Simulation summary

Task: estimate the r2SCAN+rVV10 result for monoclinic potassium silver barium chloride K2Ag2BaCl6 in #12.
Answer: minimum Ag–Cl interatomic distance 2.44 Å, minimum Ba–Cl interatomic distance 3.03 Å and minimum K–Cl interatomic distance 3.06 Å

Task: estimate the r2SCAN result for tetragonal scandium titanium tin carbide ScTi2SnC in #123.
Answer: minimum Ti–C interatomic distance 2.12 Å, minimum Sc–C interatomic distance 2.26 Å and minimum Sc–Sn interatomic distance 3.00 Å